crystal & system & method & remark & result \\
\hline
t-ZrO$_2$ (101) slab in vacuum (P42/nmc, 5 cation layers) & top and bottom surfaces each with 1 HF added per 45 Å², Miller indices of the 3.6 × 3.6 × 5.2 Å cell & one-shot HSE06 on r²SCAN+rVV10 orbitals and geometries & this method missed its lab check; sensitive to the arrangement of H; the k-mesh can miss a band edge & average bulk-referenced IP of the two surfaces 8.54 eV \\
substrate-free Hf$_{0.5}$Zr$_{0.5}$O$_2$ film 2 cation layers thick, cut parallel to the (010) plane of the antipolar Pbca crystal & 10.0 x 5.2 x 5.1 Å reference cell for hkl, interleaved Hf and Zr planes, uncovered surfaces & r²SCAN+rVV10 & not checked against measurements; the film left that phase as it relaxed, and what it became depends on the search; the k-mesh can miss a band edge & surface ionization potential on the side where the vacuum level lies higher 8.25 eV; depth of the valence band maximum below the lower of the two surface vacuum levels 8.21 eV; electron affinity of the surface with the higher vacuum level 3.99 eV; electron affinity of the surface with the lower vacuum level 3.95 eV; calculated band gap (counting any surface states) 4.26 eV \\